r2SCAN-D4/SMD//B3LYP-D4 gives the cleavage of the Ga–O bond by aqueous HF$_{2}$⁻ in the Ga(OH)F(H$_{2}$O)-OGa(OH)$_{2}$(H$_{2}$O) cluster model of Ga$_{2}$O$_{3}$ (3 additional explicit water molecules, 1 M etchant, pathway in which the metal first binds the incoming group) (remark: this method missed its lab check; the metal has fewer neighbors than in many solids, so may react far more easily than its film; the metal may hold too few waters; ωB97M-V's barriers on metals are below measured ones; forms with a further bridge, which can be much lower, were left out) a Gibbs energy of activation at 25 °C taken as the largest increase from the reactants or any preceding minimum of 32.1 kJ/mol and a log10(k$_{Eyring}$/s⁻¹) per bond at 25 °C with 1 mol/L etchant of 7.2.